Computed values

- monoclinic HfO2 [P21/c], Ru on Hf's site, net spin 1 μB at charge -1 and 0 μB at charge -2: HSE06 + one-dimensional multiphonon theory (remark: depends on where the coupling is taken; such values missed their lab check badly, and real capture can be far faster) direct NMP electron capture cross section, 300 K, charge state -1 7.3e-23 cm², direct NMP electron capture cross section, 150 K, charge state -1 1e-23 cm², direct NMP electron capture cross section, 450 K, charge state -1 2.4e-22 cm², electron trapping coefficient at 300 K via direct multiphonon emission, trap charge state -1 prior to capture 6.8e-16 cm³/s, local Arrhenius activation energy of the electron-capture cross-section σ_n at about 300 K, trap charge -1 before capture 0.08 eV
- 4H-SiC [P63mc], vacancy of Si next to a vacancy of Si, on the hexagonal site of Si and the quasi-cubic site of Si, net spin 6 μB at charge -2 and 5 μB at charge -3, in a metastable form at charge -2 and -3: HISS + one-dimensional multiphonon theory with HSE06 coupling (remark: the same atoms are lower as another defect; the pair isn't bound at some charges; from an extrapolated curve; such values missed their lab check badly, and real capture can be far faster) direct NMP electron capture cross section, 300 K, charge state -2 1.1e-19 cm²
- β-Si₃N₄, point defect Ge_Si, net spin 1 μB at charge -1 and 0 μB at charge -2: DD-r²SCAN + one-dimensional multiphonon theory with HSE06 coupling (remark: one charge is never the lowest (negative U); it has rearranged away from the named sites; one vibration describes it poorly; such values missed their lab check badly, and real capture can be far faster) direct NMP electron capture cross section, 300 K, charge state -1 3.1e-19 cm²
- wurtzite GaN [P6₃mc], Sc_Ga-V_N complex, net spin 0 μB at charge +1 and 1 μB at charge 0: HSE06 + one-dimensional multiphonon theory (remark: other routes probably dominate; such values missed their lab check badly, and real capture can be far faster) direct NMP electron capture cross section, 300 K, charge state +1 2.3e-16 cm², direct NMP electron capture cross section, 150 K, charge state +1 5.4e-16 cm², direct NMP electron capture cross section, 450 K, charge state +1 1.4e-16 cm², electron trapping coefficient at 300 K via direct multiphonon emission, trap charge state +1 prior to capture 6e-09 cm³/s, local Arrhenius activation energy of the electron-capture cross-section σ_n at about 300 K, trap charge +1 before capture -0.03 eV
- InGaZnO4 [P2/m], Se on O's site, with its cations ordered, on the O site with 2 Ga + 2 Zn neighbours at a mean 2.03 Å, net spin 0 μB at charge +2 and 1 μB at charge +1: HISS + one-dimensional multiphonon theory with HSE06 coupling (remark: one charge is never the lowest (negative U); one vibration describes it poorly; from an extrapolated curve; other routes probably dominate; such values missed their lab check badly, and real capture can be far faster) direct NMP electron capture cross section, 300 K, charge state +2 1.3e-15 cm²
- Si-I, V_Si-Liᵢ complex, net spin 2 μB at charge +1 and 3 μB at charge 0: HSE06 + one-dimensional multiphonon theory (remark: the spin is unsure; one vibration describes it poorly; such values missed their lab check badly, and real capture can be far faster) direct nonradiative multiphonon hole capture cross section at T = 300 K, initial charge state 0 1.6e-14 cm², direct nonradiative multiphonon hole capture cross section at T = 150 K, initial charge state 0 3e-14 cm², direct nonradiative multiphonon hole capture cross section at T = 450 K, initial charge state 0 1e-14 cm², hole capture coefficient C_p at 300 K by direct multiphonon capture, initial charge state 0 2.4e-07 cm³/s, local Arrhenius activation energy of the cross-section for capturing a hole at charge 0, near 300 K -0.03 eV
- corundum (Al₂O₃), point defect Cᵢ, net spin 1 μB at charge +1 and 0 μB at charge 0, in a metastable form at charge 0: HSE06 + one-dimensional multiphonon theory (remark: one charge is never the lowest (negative U); one vibration describes it poorly; depends on where the coupling is taken; such values missed their lab check badly, and real capture can be far faster) direct nonradiative multiphonon hole capture cross section at T = 300 K, initial charge state 0 4.3e-23 cm², direct nonradiative multiphonon hole capture cross section at T = 150 K, initial charge state 0 4.1e-23 cm², direct nonradiative multiphonon hole capture cross section at T = 450 K, initial charge state 0 8.8e-23 cm², hole capture coefficient C_p at 300 K by direct multiphonon capture, initial charge state 0 3.4e-16 cm³/s, local Arrhenius activation energy of the cross-section for capturing a hole at charge 0, near 300 K 0.02 eV
- beta-Ga₂O₃ [C2/m], point defect As_O, on the O site with 3 Ga neighbours at a mean 1.91 Å, net spin 0 μB at charge +1 and 1 μB at charge 0, in a metastable form at charge +1: HISS + one-dimensional multiphonon theory with HSE06 coupling (remark: a lower electronic state was found; one charge is never the lowest (negative U); one vibration describes it poorly; from an extrapolated curve; other routes probably dominate; such values missed their lab check badly, and real capture can be far faster) direct NMP electron capture cross section, 300 K, charge state +1 1e-17 cm²